Formula  Case  Method  Remark  Isotropic ⁵⁷Fe hyperfine coupling constant A_iso [MHz]  Axial component T of the ⁵⁷Fe hyperfine tensor (A∥ = a_iso + 2T) [MHz]
rutile GeO2  Ge-site Fe, charge -1, spin 5/2, about D2h symmetry, nucleus: Fe with 6 O at 1.96 to 1.99 Å, part of the defect and with the most spin  r²SCAN on HSE06 geometries  transition-metal guests' couplings missed their lab check; the orbital term is left out, and may be large  -16.7  -0.12